Calculated properties

Calculations on monoclinic Hf₂MoWO₁₀ in No. 8 with vdW-DF-cx (remark: doubtful: it includes the strain energy of another functional's geometry) yield a formation energy referenced to the Pm phases of HfMoO₅ and HfWO₅ of 0.628 meV atom⁻¹.